Simulation summary

| Compound | Space group | Method | Elastic Debye temperature θ<sub>D</sub> [K] |
|---|---|---|---|
| Ba2PbSrO4 | Cmmm | MACE-MPA-0 (machine-learned potential) | 296.5 |